Task: estimate the r2SCAN meta-GGA result for a substitutional S impurity at the As site (SAs) in rhombohedral potassium lithium arsenide (KLi$_{2}$As) (R-3m, rhombohedral) (substitution level 1/16).
Answer: computed largest gap near E$_{F}$ 0.825 eV and computed gap between the highest occupied and lowest unoccupied levels 0.000 eV

Q: What does HSE06 hybrid DFT give for In substituting for Pb (site 2 of 2) in LiTlPb2O6 (R3) (1 in 8) (remark: doubtful: it includes the strain energy of another functional's geometry)?
A: The substitution energy E$_{sub}$ is 0.1 eV.

Q: What does HSE06 hybrid DFT give for a substitutional Au impurity at the Rh site (AuRh) (14-fold site) in rhombohedral intermetallic Rh$_{3}$Ga$_{4}$ (R-3m, rhombohedral) (substitution level 1/12)?
A: The substitution energy E$_{sub}$ is 1.4 eV.

Task: estimate the DFT (PBEsol) result for the (100) surface of Li2RaSiS4 (I-42m) (9.9 Å film).
Answer: computed E$_{g}$ 2.6 eV